{"compound": "elemental silver", "space_group": "Fm3̄m", "system": "Mg solute substituting for Ag at the edge dislocation with Burgers vector 1/2⟨110⟩, b = 1/2⟨110⟩, ξ ∥ ⟨112⟩, (111) glide plane, defect repeated periodically every 9.9 Å along the line", "method": "PBEsol", "dNN(Mg) in the bulk [Å]": 2.87, "Löwdin atomic charge on Mg (bulk) [e]": 0.94}
{"compound": "SiC", "space_group": "P63mc", "system": "Mg on Si's site at the Si core of the basal 30° Shockley partial, 4H polytype, Burgers vector 1/3⟨1-100⟩, line along ⟨11-20⟩, glide plane (0001), core structure: glide set, with its core atoms paired along the line, one defect per 12.3 Å of line", "method": "r2SCAN", "nearest-neighbour distance of Mg in the bulk, charge state -2 [Å]": 2.08, "Löwdin atomic charge on Mg in the bulk (q = -2) [e]": 1.58}